Simulation summary

orthorhombic Sb2Te3 (Pnma, #62) | revPBE+D3(BJ) | calculated energy band gap: 0.30 eV [observed: Sb2Te3 (rhombohedral, R-3m): band gap 0.3 eV]
trigonal Te (P3121, #152), neutral hydrogen at an interstitial site, 27-atom simulation cell, with respect to the elemental phases | WC (remark: doubtful: it includes the strain energy of another functional's geometry) | energy of formation: 1.25 eV
monoclinic ScAlN2 (C2/m, #12), neutral vacant scandium site, 36-atom supercell under +1% (11-20) biaxial strain ({110} of the parent cubic lattice), pure-element chemical potentials | PET-OMat-S (machine-learned potential) | energy of formation: 8.26 eV
rhombohedral HfSiC2 (R3m, #160), neutral vacant hafnium site, 28-site supercell | PW91 (remark: doubtful: the moment doesn't fit the electron count, so bands are partly filled on this k-mesh) | calculated widest gap in the density of states around E_F: 0.789 eV | calculated energy of the lowest unoccupied state relative to the highest occupied state: 0.000 eV
γ-Ta5Si3, neutral vacant silicon site, 32-atom simulation cell, Ta-rich chemical potentials | DFT (PBEsol) (remark: doubtful: it includes the strain energy of another functional's geometry) | energy of formation: 2.42 eV
rhombohedral YTaMo3W (R3m, #160) | DFT (r2SCAN) (remark: doubtful: it includes the strain energy of another functional's geometry) | E_f: 0.11 eV per atom
orthorhombic Li2CuO2 (Immm, #71), neutral vacant oxygen site, 25-atom simulation cell, with respect to the elemental phases | r²SCAN+D4 (remark: doubtful: it includes the strain energy of another functional's geometry) | energy of formation: 3.51 eV
orthorhombic Al2O3 (Pbcn, #60), (010)-oriented surface, slab thickness = 9.6 Å | optB88-vdW | calculated energy band gap: 2.54 eV [observed: bulk Al2O3 (phase not stated): band gap 8.7 eV]